Ba/Nb-codoped HfO$_{2}$ in the antipolar Pbca phase, 6.25 cation% Ba and 12.5 cation% Nb, zero external stress, random alloy modelled by one Hf$_{26}$Nb$_{4}$Ba$_{2}$O$_{64}$ SQS by r2SCAN+rVV10 => effective coordination number of Nb 6.2, mean bond length of Nb 2.034 Å, effective coordination number of Hf 6.7, mean bond length of Hf 2.137 Å, effective coordination number of Ba 6.9, mean bond length of Ba 2.507 Å